[r2SCAN+rVV10] RbNi3O4 (P4/mmm): average volume per atom = 15.3 A^3/atom
[GW (G0W0 from r2SCAN)] Cs2ThCl6 (P-3m1), start: r²SCAN: computed band gap Eg = 7.91 eV
[r2SCAN+rVV10] NaFe4S4 (Cm): net magnetic moment μ = 0.00 μB/atom
[r2SCAN+rVV10] CsMnF4 (P4/mbm): computed direct band gap = 1.43 eV
[r2SCAN+U] Ca2CoMnO5 (Pnma): net magnetic moment μ = 0.00 μB/atom
[r²SCAN] Na2CuSiO4 (Pc) (remark: the magnetic order is undecided): maximum local magnetic moment = 0.68 Bohr magnetons, saturation magnetization = 0.12 T, energy of the lowest non-ferromagnetic order relative to the ferromagnetic state = 1 meV per magnetic atom
[HSE06] LiAgO2 (P2_1/m): computed band gap Eg = 2.07 eV
[PBEsol+DMFT at 600 K with a fixed double counting] VRhAs (Pnma), double counting: fixed, kelvin: 600: magnetic-ion contribution to the states at the poorer edge of the DMFT gap (0 if there is no gap or a wide band sets it) = 0.0 %
[r2SCAN+U, of the electrons alone] PbVF7 (Pm): index of refraction (n) = 1.813, birefringence Δn = 0.049
[r2SCAN+rVV10] RbRu2O4F3 (C2): average volume per atom = 14.2 A^3/atom
[r²SCAN] CuMnO4 (C2/c): net magnetic moment μ = 0.00 μB/atom
[PBE] beta-tin silicon (I4_1/amd): net magnetic moment μ = 0.00 μB/atom